First-principles data

With PBEsol+DMFT, we obtain for PdNiIn2 intermetallic (space group Fm-3m) a max. long-lived d moment (PM state) of 0.056 μB, a largest instantaneous d-shell moment m_inst of 0.931 μB and a ratio of the quasiparticle effective mass to the band mass of 1.180. With MACE-MPA-0 (machine-learned potential), we obtain for Mn3N (space group P6322) (remark: not the ground state) a volume per atom of 9.8 Å3/atom. Calculations on SiGe (space group P-6m2) (at 3 GPa) with HSE yield a theoretical band-gap energy of 0.93 eV. Experiment gives Si0.5Ge0.5 (alloy, amorphous) an optical gap of 1.45 eV (film, hydrogenated a-Si,Ge:H, about 50 at.% Ge, glow discharge, Tauc plot). Calculations on Y2AlGaO6 (space group P21/c) with r²SCAN yield a formation enthalpy of -3.32 eV per atom. Calculations on ZrTe (space group P4/nmm) (+2.4% biaxial strain in the (001) plane) with DFT-LDA (remark: doubtful) yield a lowest optical phonon frequency at Γ (imaginary shown as negative) of 52.67 cm-1. Calculations on Zn3TeN4 (space group I-42m) with PET-OMat-S (machine-learned potential) yield an elastic constant C44 of 98.69 GPa, a VRH Poisson's ratio of 0.275, a polycrystalline longitudinal elastic wave velocity v_l of 6.030 km/s, an isotropic aggregate V_S of 3.362 km/s and a Debye temperature from elastic constants of 474.2 K. Calculations on the magnesium lutetium oxide MgLu3O (space group Pm-3m) with DFT-LDA (remark: without LO-TO splitting) yield a highest optical phonon frequency at Γ of 406 cm-1. Calculations on HfZrZnAg intermetallic (space group P4mm) (on the lattice of HfZrAuAg) with GGA-PBEsol yield an ab-plane electron-phonon resistivity at 300 K of 19.21 μΩ·cm, a phonon resistivity ρ_ph parallel to c at T = 300 K of 73.40 μΩ·cm, an electron-phonon coupling strength λ of 0.275 and an electron MFP at 300 K of 7.740 nm.